First-principles data

* β-Ga2O3 in C2/m, C on O's site, charge -1, spin 1/2, on the O site with 3 Ga at a mean 1.87 Å, about Cs symmetry, nucleus: Ga with 6 O at 1.94 to 2.12 Å, 3.43 Å from the atom with the most spin: HSE06 hybrid DFT ⁶⁹Ga nuclear quadrupole coupling eQV_zz/h 13.6 MHz, η 0.48, Voronoi spin population of the atom 0.000 electrons, atomic p spin population ρ_p (PAW sphere) -0.001 electrons
* wurtzite GaN in P63mc, Au on Ga's site, charge 0, spin 1, about Cs symmetry, nucleus: Ga with 4 N at 1.93 to 1.95 Å, 3.32 Å from the atom with the most spin, mean of 2 alike: DD-PBE0 on HSE06 geometries (remark: the ground state is unsure; the sign means little, as η is near 1) ⁶⁹Ga nuclear quadrupole coupling eQV_zz/h 5.42 MHz